BaSr3Rh4Co4Sn8 [I4mm] by r²SCAN+rVV10 => ΔHf -0.4 eV per atom
FeCo5Pd2 [P3m1], (11-20) surface, 3.8 Å film by HSE12 (remark: doubtful: the cells may be in different spin or electronic states, so their differences needn't come from the stated change) => electron work function 4.3 eV